Simulation summary

Calculations on the (Bi_Ge + P_Ge) complex in diamond-cubic germanium (Fd-3m, No. 227) (at the measured lattice, charge 0, atom: Ge with 1 P at 2.36 Å and 3 Ge at 2.45 to 2.47 Å, 2.4 Å from the defect) with PBEsol ΔSCF on r2SCAN geometries (remark: such values missed their lab check; one k-point can split like atoms by about 0.3 eV) yield a Ge 2p core-level binding energy shift from the defect-free crystal of 0.11 eV. With PBEsol ΔSCF on HSE06 geometries, we obtain for a Ge atom (bonded to 2 Si at 2.42 to 2.47 Å and 1 Ge at 2.45 Å; 2.1 Å from the defect's centre; 6.4 Å into the Si0.5Ge0.5 from the interface) at a Ge vacancy (charge -1; spin moment 1 μB; 7.8 Å into the Si0.5Ge0.5 from the interface) in a stack of Si0.5Ge0.5 biaxially strained to match the underlying Si(001) substrate (remark: atoms' shifts narrowly missed their lab check; one small model of the interface; the mean of any spin-split line) a Ge 2p binding energy shift with respect to the same atom without the defect of -0.73 eV. With HSE06 ΔSCF on r2SCAN geometries, we obtain for the (Al_Zr + Ge_Zr) complex in baddeleyite (zirconia) (charge -1, atom: Ge with 5 O at 1.83 to 1.95 Å, part of the defect) (remark: such values missed their lab check) a Ge 2p XPS chemical shift vs. Ge on the Zr site (q = 0) of -0.10 eV.